Simulation summary

ZB indium(III) phosphide, N_P-Cd_In pair, charge -1, C3v symmetry, local vibrational mode: the 2nd highest of 2; HSE06 at r2SCAN's lattice; harmonic vibrational frequency (64-site supercell, single k-point): 400 cm-1
gas-phase insertion TaH3Cp2 + SiHCl → TaH2(SiH2Cl)Cp2; ωB97X-D3(BJ); change in entropy from reactants to products at 298 K and 1 bar: -184.2 J/(mol K); ΣZPE(products) − ΣZPE(reactants): 14.3 kJ/mol
clean (100) surface of silicon with p(2×2) ordering of buckled dimers, surface Si atom (bonded to 3 Si, and to Mo of the adsorbate; 0.2 Å below the adsorbate-free surface's top heavy atom; one of 2 alike) beside reacted MoCl5 (split into Cl3Mo (on Si) and 2 × Cl (on Si)), adsorbed at an areal density of 0.85/nm²; r2SCAN on r2SCAN+rVV10 geometries (remark: other products may be lower); Si Bader charge (ground state): 0.02 e; atoms-in-molecules (AIM) charge on Si with the core vacancy present and its charge counted: -1.24 e
the reaction Si3H8* → SiH3SiHSiH3* + H* on Si/Ti-terminated Ti5Si3(0001); r2SCAN+rVV10//rev-vdW-DF2 (remark: not checked against measurements; run without spin, with rev-vdW-DF2's change with spin added; the program warned about an electronic state); surface reaction energy ΔE, each adsorbate in its own cell: -1.80 eV
amorphous InGaZnO_x (In/Ga/Zn molar ratio 3/1/2), O atom (bonded to 2 In, 1 Ga and 1 Zn; 3.45 Å from the defect) at interstitial H (charge +1; as a hydroxyl; nearest metals In at 2.5 Å, Ga at 2.5 Å, In at 2.6 Å, In at 2.7 Å and Zn at 2.8 Å); LAK on r2SCAN geometries (remark: such values missed their lab check; a learned potential made the glass); oxygen-17 quadrupolar coupling C_Q: -2.63 MHz
BaTiO3 (P4mm), tetragonal perovskite structure, in shear on (011) along [100], other stresses relaxed; r2SCAN (remark: in r2SCAN the structure is unstable, or nearly so, even before it's strained); energy increase ΔE relative to the unsheared crystal at 14% shear strain: 75.9 meV atom⁻¹; energy increase ΔE relative to the unsheared crystal at 15.8% shear strain: 95.8 meV atom⁻¹; energy increase ΔE relative to the unsheared crystal at 17.5% shear strain: 116.2 meV atom⁻¹; energy increase ΔE relative to the unsheared crystal at 21% shear strain: 156.0 meV atom⁻¹
theta-aluminum oxide, V_O-V_O pair, charge -1, spin 1/2, on the O site with 3 Al at a mean 1.83 Å and the O site with 3 Al at a mean 1.79 Å, about C1 symmetry, nucleus: Al with 3 O at 1.80 to 1.91 Å, 2.97 Å from the atom with the most spin; HSE06 (remark: the isotropic part lacks core polarization); isotropic component of the aluminum-27 hyperfine interaction: 166 MHz; b(²⁷Al) = (A∥ − A_iso)/2: 10.5 MHz
rutile GeO2 (P42/mnm), Co migration by the interstitial mechanism, path: the lowest for long-range travel along one line, charge +3; r2SCAN (remark: a change of spin could lower the barrier; not checked against measurements); diffusion barrier: 2.76 eV